According to r²SCAN, a Ga atom (bonded to 4 O; 3.19 Å from the defect) at interstitial H (charge -1; as H on metal; nearest metals Zn at 1.7 Å, Ga at 1.7 Å, Zn at 2.7 Å, Ga at 3.2 Å and Ga at 3.2 Å) in a-InGaZnO4 (remark: not checked against measurements; a learned potential made the glass; usually not the lowest form at this charge; without the cell's charged background, about 0.2 eV higher per unit of positive charge; with the core hole its sign may differ) has an initial-state Ga 1s core-level binding energy shift relative to the Ga average in the defect-free film of -0.21 eV and a ΔE_B(Ga 1s, initial state) with respect to the same site in the defect-free cell of -0.12 eV.